Simulation summary

| compound | space group | system | theory | remark | result |
|---|---|---|---|---|---|
| HfZrAlAsTe2 | P-4m2 | (2+2) SL | PET-OMat-S (machine-learned potential) | - | second-order elastic constant C44 62.66 GPa; Poisson's ratio (Voigt–Reuss–Hill average) 0.239; polycrystalline longitudinal sound velocity 4.416 km s⁻¹; transverse elastic wave velocity in the polycrystal 2.587 km s⁻¹; elastic-constant Debye temperature TD 305.4 K |
| ZrWN2 | P-3m1 | (1+1) SL | rev-vdW-DF2 | - | electronic density of states near the Fermi level (within about 0.4 eV) 0.337 states/eV per atom |
| HZO | P-4m2 | - | PBE | - | me* 0.85 mₑ |
| InGaSe2 | - | 2D form, 180°-twisted bilayer with Se in the hollow position | LDA | - | calculated energy gap 0.8 eV |
| HfZr3C2N2 | Cmmm | 1 + 1 superlattice | PBEsol | - | atomic volume 12 Å^3/atom |
| BaSrMn2O6 | P-6m2 | 1 + 1 superlattice | MACE-MPA-0 (machine-learned potential) | - | atomic volume 14 Å^3/atom |
| NbWAl10 | P321 | (2+2) SL | PBEsol | - | calculated density 4.845 g cm⁻³; mean nearest-neighbour (NN) spacing 2.759 Å; unit cell dimension a 4.922 Å; c 17.86 Å; mean W–neighbor distance (12 nearest neighbors) 2.793 Å; mean Nb–neighbor distance (12 nearest neighbors) 2.816 Å |
| MnFeW2Si4 | Pmc21 | (2+2) SL | PBE | - | magnetization M 0.3 μB per atom |
| Re6GaIr | P4/nmm | (2+2) SL | PET-OMat-S (machine-learned potential) | - | atomic volume 15 Å^3/atom |
| BaLaAl2Si2 | P6/mmm | 2 + 2 superlattice | PET-OMAD-S (machine-learned potential) | - | formation energy from the elements -0.4 eV/atom |
| PtNiSe2 | - | 2D form | LDA | - | electronic density of states near the Fermi level (within about 0.2 eV) 0.634 states/eV per atom |
| TiSnSe2S2 | P3m1 | (2+2) SL | SevenNet-l3i5+D3(BJ) (machine-learned potential) | - | formation energy from the elements -0.8 eV/atom |
| CaMg2Sb2 | P-3m1 | - | r²SCAN | - | formation energy from the elements -0.9 eV/atom |
| tungsten disulfide | - | 2D form | PBE+D3(BJ) | - | VBM depth below vacuum 5.7 eV |
| AuNiPdSn | P3m1 | - | LDA | - | electronic density of states near the Fermi level (within about 0.4 eV) 0.513 states/eV per atom |
| InGaSSe | - | 2D form | LDA | doubtful | E_vac − E_CBM 4.4 eV |